Simulation summary

Compound & Symmetry & System & Theory & Result & experimental value \\
\hline
WSi$_{2}$O$_{7}$ & P42$_{1}$2 & - & HSE06 hybrid DFT & calculated band gap 4.84 eV & - \\
GaGe$_{2}$Te & P$\bar{3}$m1 & - & r2SCAN+rVV10 & magnetic moment per atom 0.00 μB per atom & - \\
LuPd2Sn & Fm-3m & - & r2SCAN meta-GGA & magnetic moment per atom 0.00 μB per atom & - \\
NiPd$_{3}$Pt$_{2}$ & P4/mmm & - & r2SCAN meta-GGA & mean atomic volume 14.4 Å³/atom & - \\
Ag$_{2}$CdGeS$_{4}$ & Pc & - & r2SCAN+rVV10 & bulk modulus B$_{0}$ 61 GPa & - \\
SrPbO$_{3}$ (strontium plumbate) & R$\bar{3}$ & ion: Cu, by: interstitial, directions: 1 & r2SCAN (on a learned potential's structures, which DFT didn't relax again where its forces were small, with any size correction from that potential's own relaxations) & lowest energy barrier for long-range migration of interstitial Cu 1.11 eV & - \\
AgCuAl2Te4 & I-4 & - & r2SCAN meta-GGA & ρ$_{calc}$ 5.26 g/cm³; energy above the lowest-energy combination of other phases 7 meV per atom; cohesion energy 3.30 eV per atom & - \\
Rb2BeSiTe2Se2 & Cc & - & r2SCAN+rVV10 & formation enthalpy -0.90 eV per atom & - \\
Ba$_{3}$Ag$_{2}$Sc$_{2}$O$_{5}$Te$_{2}$ & I4/mmm & - & r2SCAN meta-GGA & shear modulus 41 GPa; tensile modulus 105 GPa & - \\
AgMg2AlTe4 & I-42m & Li on Mg's site & the study of a defect (r2SCAN+rVV10, against HSE06's band edges, with one trapped carrier's self-interaction removed) & dopant formation energy at mid-gap -0.01 eV & - \\
Na2FeAlO4 & C2221 & - & r2SCAN+U & formation enthalpy -2.31 eV per atom & - \\
Na$_{3}$BiO$_{4}$ & P2/c & (10$\bar{1}$) facet & r2SCAN meta-GGA & E$_{vac}$ − E$_{VBM}$ 5.52 eV & - \\
beta-magnesium molybdate & - & - & r2SCAN+U & formation enthalpy -2.40 eV per atom & formation enthalpy = -341.2 kcal/mol (298 K, EMF) \\
SrMgTe2 & P21/c & - & r2SCAN+rVV10 & bulk modulus B$_{0}$ 23 GPa & - \\
Ca$_{47}$Sc$_{2}$Al$_{17}$ & P1 & nitrogen interstitial (N$_{i}$) & r2SCAN meta-GGA & binding energy of a single interstitial N atom 3.82 eV; partial atomic volume of a single added N atom -4.6 Å^3; change in the cell's net magnetic moment due to a single nitrogen interstitial 4.85 Bohr magnetons & - \\
ordered In$_{0.5}$Al$_{0.5}$F$_{3}$ & R$\bar{3}$ & ion: F, by: vacancy, directions: 3 & r2SCAN (on a learned potential's structures, which DFT didn't relax again where its forces were small, with any size correction from that potential's own relaxations) & 3D percolation barrier for vacancy-mediated F migration 0.78 eV & - \\